DFT results

Crystal	Space group	System	Method	Remark	Result
AgCu₅	#123	-	LDA	-	DOS within ~0.2 eV of EF 0.302 states/eV per atom
Pd₂Si₃	#194	-	GGA-PBEsol	-	DOS within ~0.2 eV of EF 0.278 states/eV per atom
epsilon-Hf₃N₂	-	-	vdW-DF3-opt1	-	DOS within ~0.2 eV of EF 0.336 states/eV per atom
ScPtZn	#63	-	rMS-RPBEl	-	DOS within ~0.2 eV of EF 0.483 states/eV per atom
Ti₄AuAsC₂	#187	keeping the Ti₄AuAsN₂ lattice	HSE	-	DOS within ~0.2 eV of EF 0.521 states/eV per atom
NiCuP2	P-3m1	-	r²SCAN	-	DOS within ~0.2 eV of EF 0.307 states/eV per atom; ⟨vF⟩ 6.986 10⁵ m/s
Cu₈Ga	#139	-	HSE	-	DOS within ~0.2 eV of EF 0.242 states/eV per atom
WGe₂ (tungsten digermanide)	#139	+1% [110] uniaxial strain, lateral dimensions fixed	r²SCAN	-	DOS within ~0.2 eV of EF 0.207 states/eV per atom; ⟨vF⟩ 4.560 10⁵ m/s; strain energy 1.899 meV per atom; uniaxial stress (+ tensile, − compressive) 4.011 GPa
MoZn₃	#123	-	HSE	-	DOS within ~0.2 eV of EF 0.393 states/eV per atom; ⟨vF⟩ 6.003 10⁵ m/s
W2Nb	Cmmm	on the lattice of W2Mo	r²SCAN	-	DOS within ~0.2 eV of EF 0.406 states/eV per atom; orientationally averaged unscreened plasma frequency 7.729 eV; direction-averaged resistivity scaling figure of merit (ρ0λ) 8.099 10⁻¹⁶ Ω m²
HfPd₂Ag	#139	keeping the HfPd₂Cu lattice	LDA (VWN)	-	DOS within ~0.2 eV of EF 0.331 states/eV per atom; ⟨vF⟩ 5.942 10⁵ m/s
hcp Ru	P63/mmc	+1.5% uniaxial strain along [11-20]	HSE	-	DOS within ~0.2 eV of EF 0.628 states/eV per atom; ⟨vF⟩ 8.144 10⁵ m/s; strain energy 5.456 meV per atom; uniaxial stress (+ tensile, − compressive) 8.430 GPa
PbGe	#186	keeping the SnGe lattice	GGA-PBEsol	-	DOS within ~0.2 eV of EF 0.111 states/eV per atom
Sr2IrPtN2	Pmmm	-	HSE	-	DOS within ~0.2 eV of EF 0.244 states/eV per atom
TiZnAl₂	#139	-	r²SCAN	-	DOS within ~0.2 eV of EF 0.753 states/eV per atom; ⟨vF⟩ 4.149 10⁵ m/s; orientationally averaged unscreened plasma frequency 5.030 eV; free-carrier plasma energy in the ab plane 5.075 eV; Drude ħω_p (c-axis component) 4.938 eV; direction-averaged resistivity scaling figure of merit (ρ0λ) 9.466 10⁻¹⁶ Ω m²
CaLaN₄	#5	keeping the SrLaN₄ lattice	GGA-PBEsol	-	DOS within ~0.2 eV of EF 0.500 states/eV per atom; orientationally averaged unscreened plasma frequency 4.596 eV; direction-averaged resistivity scaling figure of merit (ρ0λ) 12.23 10⁻¹⁶ Ω m²
LaPdGa3	I4mm	-	optB88-vdW	-	DOS within ~0.2 eV of EF 0.459 states/eV per atom
KSrMg₄	#216	-	r²SCAN	doubtful	DOS within ~0.2 eV of EF 0.720 states/eV per atom
BaMgAu	#187	-	SG4	-	DOS within ~0.2 eV of EF 0.639 states/eV per atom; ⟨vF⟩ 5.210 10⁵ m/s; orientationally averaged unscreened plasma frequency 4.246 eV; free-carrier plasma energy in the ab plane 4.624 eV; Drude ħω_p (c-axis component) 3.365 eV; direction-averaged resistivity scaling figure of merit (ρ0λ) 16.90 10⁻¹⁶ Ω m²
NbCo₂Ni	#123	-	GGA-PBEsol	-	DOS within ~0.2 eV of EF 0.650 states/eV per atom; ⟨vF⟩ 2.458 10⁵ m/s; spin polarization near the Fermi level -52.71 %; arithmetic mean of the Voigt and Reuss shear moduli 131.9 GPa; VRH-averaged elastic modulus E 336.4 GPa; elastic modulus C11 385.3 GPa
W₆AlSi	#200	-	rev-vdW-DF2	-	DOS within ~0.2 eV of EF 0.446 states/eV per atom
V₂Ir₃Mg	#123	keeping the V₂Ir₃Al lattice	r²SCAN	-	DOS within ~0.2 eV of EF 0.859 states/eV per atom; orientationally averaged unscreened plasma frequency 5.896 eV; free-carrier plasma energy in the ab plane 6.224 eV; Drude ħω_p (c-axis component) 5.176 eV; direction-averaged resistivity scaling figure of merit (ρ0λ) 7.560 10⁻¹⁶ Ω m²; in-plane ρλ product 6.525 10⁻¹⁶ Ω m²
HfSn₂	#63	-2.25% biaxial strain in (001), no Poisson relaxation	optPBE-vdW	-	DOS within ~0.2 eV of EF 0.377 states/eV per atom; strain energy 13.49 meV per atom; half-trace of the in-plane stress tensor (compression negative) -4.310 GPa
IrAu₂	#139	-	MS0	-	DOS within ~0.2 eV of EF 1.078 states/eV per atom; ⟨vF⟩ 3.327 10⁵ m/s; spin polarization near the Fermi level -0.89 %; largest local spin magnetic moment μ_spin 0.149 μB
YTiSe	#129	-	r²SCAN	-	DOS within ~0.2 eV of EF 0.399 states/eV per atom; spin polarization near the Fermi level -40.00 %; largest local spin magnetic moment μ_spin 0.747 μB
NbCoMo₄	#35	-	HSE	doubtful: a missing or small moment may come from starting with too little spin, or none	DOS within ~0.2 eV of EF 0.511 states/eV per atom
ThCr2Si2-type SrCo2Si2	I4/mmm	-	HSE12s	-	DOS within ~0.2 eV of EF 0.205 states/eV per atom
Sc2SiTe	R3m	on the lattice of Sc2GeTe	GGA-PBEsol	-	DOS within ~0.2 eV of EF 0.326 states/eV per atom; ⟨vF⟩ 4.098 10⁵ m/s; orientationally averaged unscreened plasma frequency 2.628 eV; free-carrier plasma energy in the ab plane 2.433 eV; Drude ħω_p (c-axis component) 2.979 eV; direction-averaged resistivity scaling figure of merit (ρ0λ) 34.33 10⁻¹⁶ Ω m²
Sc₄PdNi₂Cu	#166	biaxially strained by -0.5% in the (101̄0) plane	r2SCAN+rVV10	-	DOS within ~0.2 eV of EF 0.609 states/eV per atom; strain energy 0.459 meV per atom; half-trace of the in-plane stress tensor (compression negative) -0.946 GPa
Nb2VC3	P-3m1	-	revTPSS	-	DOS within ~0.2 eV of EF 0.424 states/eV per atom
CaIn4Bi2	C2/m	-	WC	-	DOS within ~0.2 eV of EF 0.488 states/eV per atom
LaAuCo₂	#160	-	GGA-PBEsol	-	DOS within ~0.2 eV of EF 0.683 states/eV per atom; ⟨vF⟩ 2.589 10⁵ m/s; spin polarization near the Fermi level -31.10 %; arithmetic mean of the Voigt and Reuss shear moduli 33.22 GPa; VRH-averaged elastic modulus E 89.83 GPa; elastic modulus C11 166.6 GPa